Computed values

r²SCAN+U run on Ce2Hf2O7 (#227) finished: d_NN(Hf–O) = 2.08 angstrom, d_NN(Ce–O) = 2.32 angstrom
r²SCAN+rVV10 run on GaBi (#63) finished: Ga–Ga nearest-neighbor distance = 2.74 angstrom, d_NN(Ga–Bi) = 3.03 angstrom
r2SCAN run on Y4NiGa (#11) finished: d_NN(Y–Ni) = 2.64 angstrom, d_NN(Y–Ga) = 2.95 angstrom
r2SCAN run on Fe3Si (I4/mmm) finished: Fe–Fe nearest-neighbor distance = 2.51 angstrom, d_NN(Fe–Si) = 2.51 angstrom
r²SCAN+rVV10 run on RbTlCuCl4 (P21/m) finished: d_NN(Cu–Cl) = 2.20 angstrom, d_NN(Tl–Cl) = 3.14 angstrom, d_NN(Rb–Cl) = 3.24 angstrom
r²SCAN+U+rVV10 run on Rb3SrCr2Cl9 (P-3m1) finished: d_NN(Cr–Cl) = 2.47 angstrom, d_NN(Sr–Cl) = 2.78 angstrom, d_NN(Rb–Cl) = 3.53 angstrom
r2SCAN run on Ba2B2O5 (#14) finished: d_NN(B–O) = 1.35 angstrom, d_NN(Ba–O) = 2.62 angstrom
r²SCAN+rVV10 run on Fr2CdS2 (Ibam) finished: d_NN(Cd–S) = 2.58 angstrom, d_NN(Fr–S) = 3.59 angstrom